First-principles data

added V atom in a-SiO2, q = +2, midgap Fermi level, mean over the most stable site in each supercell by PBEsol on r2SCAN geometries (remark: not checked against measurements; a learned potential made the glass) => solution energy (against bulk V) 3.18 eV, solution energy (against a free V atom) -2.79 eV